Relaxed structures from a DFT study of an adatom of N on free-standing monolayer MoSi2N4

They can include metastable forms and reference structures, such as a clean host or a free molecule. Learned potentials proposed many of the starting structures, and made any amorphous part.

A slab (Mo36N145Si72, net moment 1 μB), relaxed in HSE06:
253
Lattice="17.2989 0 0 -8.6494 14.9813 0 0 0 23" pbc="T T F"
N 1.44 0.833 7.433
N 4.325 0.831 7.426
N 7.21 0.831 7.425
N 10.096 0.832 7.432
N 12.979 0.833 7.444
N 15.856 0.833 7.446
N 0 3.327 7.436
N 2.884 3.328 7.427
N 5.767 3.328 7.423
N 8.651 3.328 7.424
N 11.536 3.327 7.433
N 14.417 3.325 7.444
N -1.44 5.821 7.434
N 1.443 5.824 7.428
N 4.326 5.825 7.424
N 7.209 5.825 7.422
N 10.093 5.825 7.424
N 12.977 5.822 7.432
N -2.881 8.32 7.428
N 0.002 8.32 7.428
N 2.885 8.322 7.426
N 5.768 8.323 7.424
N 8.651 8.323 7.423
N 11.535 8.322 7.425
N -4.323 10.819 7.427
N -1.439 10.818 7.427
N 1.445 10.819 7.428
N 4.327 10.82 7.428
N 7.209 10.82 7.427
N 10.092 10.82 7.426
N -5.766 13.316 7.427
N -2.881 13.316 7.427
N 0.004 13.316 7.428
N 2.888 13.318 7.434
N 5.768 13.318 7.437
N 8.648 13.318 7.434
Si -0.001 1.664 7.938
Si 2.884 1.664 7.924
Si 5.768 1.663 7.921
Si 8.652 1.664 7.923
Si 11.536 1.665 7.936
Si -1.441 4.158 7.938
Si 1.443 4.16 7.926
Si 4.326 4.16 7.921
Si 7.209 4.161 7.919
Si 10.093 4.161 7.922
Si 12.976 4.159 7.936
Si -2.882 6.655 7.928
Si 0.001 6.656 7.926
Si 2.885 6.657 7.922
Si 5.768 6.658 7.92
Si 8.651 6.658 7.919
Si 11.534 6.657 7.923
Si -4.323 9.153 7.923
Si -1.439 9.153 7.925
Si 1.444 9.154 7.924
Si 4.327 9.155 7.923
Si 7.209 9.155 7.921
Si 10.093 9.154 7.921
Si -5.764 11.651 7.923
Si -2.881 11.651 7.924
Si 0.003 11.651 7.925
Si 2.886 11.652 7.926
Si 5.768 11.652 7.926
Si 8.651 11.652 7.924
Si -7.207 14.149 7.925
Si -4.323 14.148 7.923
Si -1.439 14.148 7.923
Si 1.445 14.149 7.928
Si 7.208 14.15 7.938
Si 4.328 14.15 7.938
Si 14.417 1.664 7.95
N -0.004 1.664 9.672
N 2.885 1.664 9.659
N 5.768 1.663 9.655
N 8.65 1.663 9.656
N 11.539 1.665 9.67
N 14.415 1.665 9.69
N -1.443 4.153 9.672
N 1.443 4.159 9.661
N 4.326 4.161 9.655
N 7.208 4.161 9.653
N 10.091 4.161 9.655
N 12.977 4.156 9.669
N -2.881 6.656 9.662
N 0.001 6.655 9.66
N 2.885 6.657 9.657
N 5.767 6.658 9.654
N 8.65 6.658 9.653
N 11.534 6.658 9.656
N -4.322 9.154 9.658
N -1.439 9.153 9.659
N 1.444 9.154 9.658
N 4.327 9.155 9.657
N 7.209 9.155 9.656
N 10.093 9.155 9.655
N -5.764 11.651 9.658
N -2.881 11.651 9.658
N 0.003 11.651 9.659
N 2.886 11.652 9.66
N 5.77 11.652 9.661
N 8.651 11.651 9.659
N -7.205 14.147 9.66
N -4.322 14.147 9.658
N -1.439 14.148 9.658
N 1.444 14.148 9.662
N 4.331 14.155 9.672
N 7.207 14.153 9.672
Mo 2.888 -0.001 10.89
Mo 5.769 -0.001 10.888
Mo 8.651 -0.001 10.89
Mo 11.532 -0.001 10.896
Mo 14.415 0.01 10.92
Mo 1.446 2.496 10.892
Mo 4.328 2.497 10.887
Mo 7.209 2.497 10.885
Mo 10.09 2.498 10.888
Mo 12.978 2.495 10.919
Mo 15.848 2.493 10.92
Mo -2.883 4.995 10.896
Mo 0.002 4.991 10.893
Mo 2.886 4.993 10.889
Mo 5.768 4.994 10.885
Mo 8.649 4.994 10.885
Mo 11.531 4.994 10.888
Mo -4.323 7.49 10.89
Mo -1.44 7.489 10.891
Mo 1.444 7.489 10.889
Mo 4.326 7.49 10.887
Mo 7.209 7.49 10.885
Mo 10.091 7.49 10.885
Mo -5.764 9.986 10.888
Mo -2.881 9.986 10.889
Mo 0.002 9.986 10.889
Mo 2.885 9.986 10.889
Mo 5.768 9.986 10.889
Mo 8.651 9.985 10.887
Mo -7.204 12.481 10.89
Mo -4.322 12.483 10.889
Mo -1.439 12.483 10.889
Mo 1.444 12.483 10.891
Mo 4.328 12.484 10.893
Mo 7.21 12.481 10.893
Mo -8.642 14.977 10.891
N 0.007 1.653 12.123
N 2.893 1.664 12.121
N 5.77 1.665 12.117
N 8.647 1.666 12.118
N 11.518 1.666 12.122
N -1.436 4.168 12.127
N 1.446 4.162 12.123
N 4.328 4.161 12.118
N 7.208 4.162 12.116
N 10.087 4.164 12.117
N 12.965 4.173 12.121
N -2.882 6.66 12.124
N 0.004 6.658 12.121
N 2.886 6.658 12.119
N 5.768 6.658 12.117
N 8.649 6.658 12.116
N 11.53 6.66 12.117
N -4.323 9.154 12.12
N -1.439 9.154 12.121
N 1.444 9.154 12.119
N 4.327 9.153 12.119
N 7.21 9.152 12.118
N 10.092 9.152 12.117
N -5.763 11.649 12.12
N 2.885 11.648 12.121
N 5.769 11.648 12.124
N 8.655 11.644 12.121
N -2.88 11.651 12.12
N 0.002 11.65 12.121
N -7.201 14.145 12.123
N -4.32 14.148 12.12
N -1.44 14.148 12.12
N 1.441 14.147 12.124
N 4.322 14.141 12.127
N 7.221 14.149 12.124
N 14.412 1.666 12.207
Si 0.085 1.685 13.827
Si 7.209 4.162 13.85
Si 8.649 6.657 13.85
Si 7.232 14.066 13.828
Si 2.913 1.665 13.854
Si 5.775 1.664 13.851
Si 8.643 1.665 13.852
Si 11.507 1.664 13.852
Si -1.446 4.173 13.857
Si 1.451 4.168 13.857
Si 4.331 4.163 13.852
Si 10.087 4.164 13.852
Si 12.961 4.184 13.851
Si -2.882 6.661 13.859
Si 0.004 6.662 13.855
Si 2.887 6.659 13.853
Si 5.768 6.657 13.851
Si 11.529 6.664 13.852
Si 7.209 9.149 13.852
Si 10.096 9.148 13.851
Si -4.321 9.153 13.855
Si -1.438 9.155 13.855
Si 1.444 9.154 13.854
Si 4.326 9.152 13.853
Si -5.757 11.645 13.855
Si -2.878 11.649 13.855
Si 0.002 11.65 13.856
Si 2.882 11.647 13.855
Si 5.766 11.641 13.858
Si 8.664 11.626 13.854
Si -7.191 14.139 13.856
Si -4.314 14.145 13.855
Si -1.438 14.146 13.855
Si 1.439 14.147 13.86
Si 4.312 14.147 13.857
Si 14.377 1.687 14.053
N 15.949 0.78 14.313
N 5.769 3.329 14.348
N 8.646 3.33 14.348
N 11.526 3.333 14.347
N 4.328 5.826 14.349
N 7.208 5.826 14.348
N 10.089 5.828 14.348
N 5.768 8.32 14.349
N 8.651 8.321 14.348
N 1.481 0.827 14.356
N 4.342 0.828 14.353
N 7.208 0.83 14.351
N 10.072 0.83 14.353
N 12.904 0.809 14.352
N 0.006 3.327 14.352
N 2.891 3.329 14.351
N 14.401 3.402 14.35
N -1.434 5.836 14.355
N 1.446 5.828 14.353
N 12.966 5.844 14.353
N -2.88 8.326 14.354
N 0.004 8.325 14.352
N 2.885 8.322 14.351
N 11.535 8.324 14.351
N -4.318 10.817 14.352
N -1.438 10.818 14.352
N 1.442 10.816 14.352
N 4.325 10.815 14.353
N 7.212 10.813 14.351
N 10.103 10.807 14.353
N -5.754 13.31 14.354
N -2.877 13.312 14.352
N -0.001 13.312 14.354
N 2.878 13.305 14.355
N 5.771 13.313 14.353
N 8.674 13.286 14.356
N 15.264 1.181 15.578

A slab (Mo36N145Si72, charge -1, net moment 2 μB), relaxed in HSE06:
253
Lattice="17.2989 0 0 -8.6494 14.9813 0 0 0 23" pbc="T T F"
N 1.441 0.838 6.885
N 4.324 0.833 6.903
N 7.207 0.833 6.905
N 10.09 0.833 6.905
N 12.973 0.833 6.905
N 15.856 0.832 6.903
N -0.001 3.331 6.901
N 2.882 3.331 6.901
N 5.765 3.329 6.905
N 8.649 3.329 6.905
N 11.532 3.329 6.905
N 14.415 3.329 6.905
N -1.443 5.826 6.904
N 1.441 5.827 6.903
N 4.324 5.826 6.904
N 7.207 5.826 6.905
N 10.09 5.826 6.905
N 12.973 5.826 6.905
N -2.884 8.323 6.904
N -0.001 8.323 6.903
N 2.882 8.323 6.903
N 5.765 8.323 6.904
N 8.649 8.323 6.905
N 11.531 8.323 6.905
N -4.324 10.819 6.901
N -1.442 10.82 6.903
N 1.441 10.82 6.903
N 4.323 10.82 6.903
N 7.206 10.819 6.901
N 10.09 10.82 6.903
N -5.763 13.314 6.885
N -2.883 13.316 6.901
N -0.001 13.317 6.904
N 2.882 13.317 6.904
N 5.764 13.316 6.901
N 8.644 13.314 6.885
Si 0.001 1.664 7.409
Si 2.88 1.664 7.409
Si 5.763 1.663 7.41
Si 8.648 1.664 7.409
Si 11.533 1.664 7.409
Si 14.417 1.663 7.41
Si -1.441 4.161 7.408
Si 1.441 4.161 7.407
Si 4.322 4.161 7.408
Si 7.206 4.161 7.409
Si 10.09 4.162 7.409
Si 12.974 4.161 7.409
Si -2.884 6.659 7.408
Si -0.001 6.658 7.407
Si 2.882 6.658 7.407
Si 5.765 6.659 7.408
Si 8.649 6.66 7.409
Si 11.532 6.66 7.409
Si -4.326 9.157 7.408
Si -1.443 9.156 7.407
Si 1.441 9.155 7.407
Si 4.324 9.156 7.407
Si 7.207 9.157 7.408
Si 10.09 9.158 7.41
Si -5.767 11.655 7.409
Si -2.885 11.653 7.407
Si -0.001 11.652 7.407
Si 2.883 11.652 7.407
Si 5.766 11.653 7.407
Si 8.648 11.655 7.409
Si -7.209 14.149 7.377
Si -4.328 14.148 7.409
Si -1.444 14.149 7.408
Si 1.441 14.149 7.408
Si 4.326 14.149 7.408
Si 7.209 14.148 7.409
N 0.004 1.666 9.137
N 2.877 1.665 9.137
N 5.764 1.664 9.141
N 8.648 1.665 9.14
N 11.532 1.665 9.14
N 14.417 1.664 9.141
N -1.442 4.16 9.139
N 1.441 4.163 9.138
N 4.323 4.16 9.139
N 7.207 4.161 9.14
N 10.09 4.162 9.14
N 12.974 4.161 9.14
N -2.884 6.659 9.139
N -0.001 6.659 9.138
N 2.882 6.659 9.138
N 5.765 6.659 9.139
N 8.649 6.659 9.14
N 11.531 6.659 9.14
N -4.327 9.157 9.139
N -1.442 9.155 9.138
N 1.441 9.155 9.138
N 4.323 9.155 9.138
N 7.208 9.157 9.139
N 10.09 9.158 9.141
N -5.764 11.657 9.137
N -2.883 11.652 9.138
N -0.001 11.652 9.138
N 2.882 11.652 9.138
N 5.765 11.652 9.138
N 8.645 11.657 9.137
N -7.209 14.149 9.098
N -4.328 14.144 9.137
N -1.444 14.149 9.139
N 1.441 14.149 9.139
N 4.326 14.149 9.139
N 7.209 14.144 9.136
Mo 5.76 -0.001 10.372
Mo 8.647 0 10.37
Mo 11.533 0 10.37
Mo 14.42 -0.001 10.372
Mo -1.439 2.493 10.372
Mo 1.441 2.495 10.37
Mo 4.32 2.493 10.372
Mo 7.205 2.496 10.372
Mo 10.09 2.497 10.371
Mo 12.976 2.496 10.372
Mo -2.883 4.993 10.37
Mo 0 4.993 10.37
Mo 2.882 4.993 10.37
Mo 5.764 4.993 10.37
Mo 8.648 4.994 10.371
Mo 11.532 4.994 10.371
Mo -4.326 7.492 10.37
Mo -1.442 7.491 10.37
Mo 1.441 7.491 10.37
Mo 4.324 7.491 10.37
Mo 7.207 7.492 10.37
Mo 10.09 7.494 10.372
Mo -5.769 9.993 10.372
Mo -2.884 9.988 10.37
Mo -0.001 9.988 10.37
Mo 2.882 9.988 10.37
Mo 5.766 9.988 10.37
Mo 8.65 9.993 10.372
Mo -7.209 12.515 10.362
Mo -4.327 12.486 10.37
Mo -1.443 12.485 10.37
Mo 1.441 12.484 10.37
Mo 4.325 12.485 10.37
Mo 7.209 12.486 10.37
Mo -8.624 14.966 10.362
Mo -5.794 14.966 10.362
N -7.209 14.149 11.538
N 0.012 1.654 11.606
N 2.869 1.654 11.606
N 5.762 1.663 11.603
N 8.648 1.664 11.602
N 11.532 1.664 11.602
N 14.419 1.663 11.603
N -1.442 4.161 11.6
N 1.441 4.163 11.6
N 4.323 4.161 11.6
N 7.206 4.162 11.602
N 10.09 4.162 11.602
N 12.974 4.162 11.602
N -2.884 6.659 11.601
N -0.001 6.659 11.601
N 2.882 6.659 11.601
N 5.765 6.659 11.601
N 8.648 6.659 11.602
N 11.532 6.66 11.602
N -4.326 9.156 11.6
N -1.442 9.155 11.601
N 1.441 9.155 11.601
N 4.323 9.155 11.601
N 7.207 9.156 11.6
N 10.09 9.16 11.603
N -5.77 11.67 11.606
N -2.883 11.652 11.6
N -0.001 11.652 11.601
N 2.882 11.652 11.601
N 5.764 11.652 11.6
N 8.652 11.669 11.606
N -4.342 14.143 11.606
N -1.443 14.149 11.6
N 1.441 14.149 11.601
N 4.324 14.149 11.6
N 7.223 14.143 11.606
Si 0.012 1.646 13.332
Si 2.869 1.646 13.332
Si 5.758 1.661 13.336
Si 8.646 1.663 13.335
Si 11.534 1.663 13.335
Si 14.422 1.66 13.336
Si -1.438 4.157 13.332
Si 1.441 4.155 13.334
Si 4.319 4.157 13.332
Si 7.204 4.16 13.334
Si 10.09 4.162 13.335
Si 12.976 4.16 13.335
Si -2.884 6.659 13.334
Si -0.001 6.657 13.334
Si 2.882 6.657 13.334
Si 5.765 6.659 13.334
Si 8.648 6.661 13.334
Si 11.532 6.661 13.334
Si -4.327 9.161 13.332
Si -1.444 9.157 13.334
Si 1.441 9.155 13.334
Si 4.325 9.157 13.334
Si 7.209 9.161 13.332
Si 10.09 9.164 13.336
Si -5.777 11.672 13.332
Si -2.89 11.656 13.334
Si -0.003 11.653 13.334
Si 2.884 11.653 13.334
Si 5.771 11.655 13.334
Si 8.658 11.673 13.332
Si -4.348 14.148 13.332
Si -1.449 14.148 13.332
Si 1.441 14.149 13.334
Si 4.33 14.148 13.332
Si 7.229 14.147 13.332
N 4.319 0.83 13.839
N 7.205 0.832 13.835
N 10.09 0.833 13.835
N 12.975 0.832 13.835
N 15.861 0.83 13.839
N -0.001 3.325 13.828
N 2.883 3.325 13.828
N 5.764 3.328 13.835
N 8.648 3.329 13.836
N 11.532 3.329 13.836
N 14.416 3.328 13.835
N -1.443 5.825 13.835
N 1.441 5.825 13.835
N 4.324 5.825 13.835
N 7.207 5.826 13.835
N 10.09 5.827 13.836
N 12.973 5.826 13.835
N -2.885 8.324 13.835
N -0.001 8.323 13.835
N 2.882 8.323 13.835
N 5.766 8.324 13.835
N 8.649 8.325 13.835
N 11.531 8.325 13.835
N -4.329 10.822 13.828
N -1.444 10.821 13.835
N 1.441 10.82 13.835
N 4.325 10.821 13.835
N 7.21 10.822 13.828
N 10.09 10.826 13.839
N -2.887 13.319 13.828
N -0.002 13.318 13.835
N 2.883 13.318 13.835
N 5.768 13.319 13.828
N 1.441 0.862 13.912
N -5.742 13.302 13.912
N 8.623 13.302 13.912
Si -7.209 14.149 14.327
N -7.212 14.15 16.115

A slab (Mo36N145Si72, charge -1), relaxed in HSE06:
253
Lattice="17.2989 0 0 -8.6494 14.9813 0 0 0 23" pbc="T T F"
N 15.857 0.836 7.245
N 5.763 13.315 7.244
N 8.653 13.315 7.244
N 1.441 0.831 7.26
N 4.324 0.831 7.258
N 7.208 0.831 7.257
N 10.092 0.831 7.258
N 12.975 0.831 7.26
N 0 3.329 7.256
N 2.882 3.327 7.257
N 5.766 3.327 7.255
N 8.65 3.327 7.255
N 11.533 3.327 7.257
N 14.416 3.329 7.256
N -1.442 5.826 7.255
N 1.441 5.825 7.255
N 4.324 5.824 7.253
N 7.208 5.824 7.253
N 10.092 5.824 7.253
N 12.975 5.825 7.255
N -2.883 8.323 7.255
N 0 8.323 7.255
N 2.883 8.322 7.253
N 5.766 8.322 7.252
N 8.65 8.322 7.252
N 11.533 8.322 7.253
N -4.325 10.82 7.256
N -1.442 10.82 7.257
N 1.441 10.82 7.256
N 4.324 10.819 7.254
N 7.208 10.82 7.255
N 10.092 10.819 7.254
N -5.767 13.316 7.258
N -2.884 13.317 7.258
N 0.001 13.317 7.258
N 2.883 13.316 7.258
Si 7.208 14.149 7.74
Si -0.002 1.663 7.766
Si 2.88 1.662 7.764
Si 5.765 1.662 7.76
Si 8.651 1.662 7.76
Si 11.535 1.662 7.764
Si 14.418 1.663 7.766
Si -1.442 4.16 7.761
Si 1.44 4.159 7.76
Si 4.324 4.159 7.758
Si 7.208 4.16 7.757
Si 10.092 4.159 7.758
Si 12.976 4.159 7.76
Si -2.883 6.657 7.759
Si 0 6.657 7.759
Si 2.883 6.658 7.757
Si 5.766 6.658 7.756
Si 8.65 6.658 7.756
Si 11.533 6.658 7.757
Si -4.325 9.155 7.759
Si -1.442 9.155 7.759
Si 1.442 9.155 7.759
Si 4.325 9.156 7.757
Si 7.208 9.156 7.757
Si 10.091 9.156 7.757
Si -5.768 11.652 7.761
Si -2.884 11.652 7.761
Si 0.001 11.652 7.761
Si 2.885 11.652 7.761
Si 5.766 11.654 7.762
Si 8.649 11.654 7.762
Si -7.211 14.147 7.767
Si -4.327 14.148 7.764
Si -1.442 14.148 7.762
Si 1.444 14.148 7.764
Si 4.328 14.147 7.767
N -0.005 1.664 9.494
N 2.881 1.662 9.494
N 5.766 1.662 9.491
N 8.65 1.662 9.491
N 11.535 1.662 9.494
N 14.421 1.664 9.494
N -1.442 4.163 9.492
N 1.441 4.16 9.491
N 4.324 4.159 9.489
N 7.208 4.159 9.488
N 10.091 4.159 9.489
N 12.975 4.16 9.491
N -2.883 6.659 9.49
N 0 6.659 9.49
N 2.883 6.658 9.488
N 5.766 6.657 9.487
N 8.649 6.657 9.487
N 11.533 6.658 9.488
N -4.324 9.155 9.49
N -1.442 9.155 9.491
N 1.441 9.155 9.49
N 4.325 9.155 9.488
N 7.208 9.154 9.487
N 10.091 9.155 9.488
N -5.767 11.652 9.492
N -2.883 11.652 9.492
N 0 11.652 9.492
N 2.884 11.652 9.492
N 5.764 11.656 9.49
N 8.652 11.656 9.49
N -7.213 14.144 9.496
N -4.329 14.148 9.495
N -1.442 14.148 9.493
N 1.445 14.148 9.495
N 4.33 14.144 9.496
N 7.208 14.149 9.463
Mo -1.442 2.498 10.725
Mo 1.44 2.494 10.724
Mo 4.324 2.494 10.722
Mo 7.208 2.495 10.721
Mo 10.092 2.494 10.722
Mo 12.975 2.495 10.725
Mo -2.883 4.994 10.723
Mo 0 4.994 10.723
Mo 2.883 4.993 10.72
Mo 5.766 4.992 10.719
Mo 8.649 4.992 10.719
Mo 11.532 4.993 10.72
Mo -4.325 7.491 10.721
Mo -1.442 7.491 10.722
Mo 1.442 7.491 10.721
Mo 4.325 7.49 10.718
Mo 7.208 7.49 10.718
Mo 10.09 7.49 10.718
Mo -5.767 9.987 10.721
Mo -2.883 9.987 10.722
Mo 0 9.987 10.722
Mo 2.884 9.987 10.721
Mo 5.768 9.989 10.719
Mo 8.647 9.989 10.719
Mo -4.327 12.484 10.724
Mo -1.442 12.483 10.724
Mo 1.443 12.484 10.724
Mo 4.328 12.484 10.726
Mo 7.208 12.511 10.719
Mo 10.088 12.484 10.726
Mo -5.774 14.979 10.729
Mo -2.885 14.979 10.724
Mo 0.002 14.979 10.724
Mo 2.89 14.979 10.729
Mo 5.792 14.966 10.725
Mo 8.624 14.966 10.725
N 5.767 6.657 11.949
N 8.649 6.657 11.949
N 4.326 9.152 11.949
N 7.208 9.153 11.949
N 10.09 9.152 11.949
N 7.208 14.146 11.91
N -0.01 1.662 11.958
N 2.883 1.664 11.955
N 5.766 1.663 11.953
N 8.649 1.663 11.953
N 11.533 1.664 11.955
N 14.426 1.662 11.959
N -1.442 4.165 11.955
N 1.445 4.165 11.952
N 4.326 4.161 11.951
N 7.208 4.16 11.95
N 10.09 4.161 11.951
N 12.971 4.165 11.952
N -2.884 6.66 11.953
N 0.001 6.66 11.953
N 2.885 6.659 11.95
N 11.531 6.659 11.95
N -4.325 9.155 11.953
N -1.442 9.155 11.953
N 1.442 9.155 11.953
N -5.766 11.649 11.954
N 2.883 11.649 11.954
N -2.883 11.651 11.954
N 0 11.651 11.954
N 5.77 11.658 11.954
N 8.646 11.658 11.954
N -7.227 14.139 11.969
N -4.326 14.147 11.956
N -1.442 14.147 11.954
N 1.443 14.147 11.956
N 4.344 14.139 11.969
Si 0.027 1.683 13.68
Si 2.882 1.66 13.689
Si 5.765 1.661 13.686
Si 8.65 1.661 13.686
Si 11.534 1.66 13.689
Si 14.389 1.684 13.68
Si -1.442 4.163 13.691
Si 1.447 4.171 13.686
Si 4.325 4.16 13.683
Si 7.208 4.159 13.683
Si 10.091 4.16 13.683
Si 12.969 4.171 13.686
Si -2.884 6.661 13.687
Si 0 6.661 13.687
Si 2.885 6.661 13.683
Si 5.767 6.657 13.681
Si 8.649 6.657 13.681
Si 11.53 6.661 13.683
Si -4.327 9.157 13.686
Si -1.442 9.157 13.687
Si 1.444 9.157 13.686
Si 4.326 9.156 13.681
Si 7.208 9.153 13.682
Si 10.09 9.156 13.681
Si -5.773 11.653 13.689
Si -2.885 11.653 13.688
Si 0.002 11.653 13.688
Si 2.89 11.653 13.689
Si 5.775 11.653 13.678
Si 8.64 11.653 13.678
Si -7.239 14.142 13.702
Si -4.333 14.146 13.689
Si -1.442 14.147 13.688
Si 1.45 14.146 13.688
Si 4.355 14.142 13.702
N 1.445 0.832 14.188
N 4.326 0.831 14.188
N 7.208 0.831 14.187
N 10.09 0.831 14.188
N 12.971 0.832 14.188
N 15.857 0.922 14.211
N 0.012 3.349 14.184
N 2.886 3.33 14.185
N 5.767 3.328 14.185
N 8.649 3.328 14.185
N 11.53 3.33 14.185
N 14.404 3.349 14.185
N -1.442 5.832 14.188
N 1.446 5.835 14.186
N 4.326 5.825 14.183
N 7.208 5.824 14.183
N 10.09 5.825 14.183
N 12.97 5.835 14.186
N -2.884 8.326 14.187
N 0.001 8.326 14.187
N 2.884 8.323 14.185
N 5.766 8.318 14.183
N 8.649 8.318 14.183
N 11.531 8.323 14.185
N -4.326 10.82 14.188
N -1.442 10.821 14.188
N 1.443 10.82 14.188
N 4.327 10.812 14.179
N 7.208 10.809 14.187
N 10.089 10.812 14.179
N -5.771 13.316 14.186
N -2.884 13.317 14.188
N 0.001 13.317 14.188
N 2.888 13.316 14.186
N 5.744 13.268 14.271
N 8.672 13.268 14.271
Si 7.208 14.143 14.602
N 15.857 0.364 15.756
